Task: estimate the DFT (PBE) result for a neutral Si-on-Ge antisite defect (site 2 of 5) in Sn2Ge5Si (R3m, no. 160) (32-atom cell).
Answer: electronic density of states near the Fermi level (within about 0.4 eV) 0.091 states/eV per atom

Task: estimate the DFT (PBE) result for a (001)-oriented film of CuAl4 (about 12 Å thick ({311} on the underlying cubic axes), with In for the outermost Al).
Answer: electronic density of states near the Fermi level (within about 0.2 eV) 0.461 states/eV per atom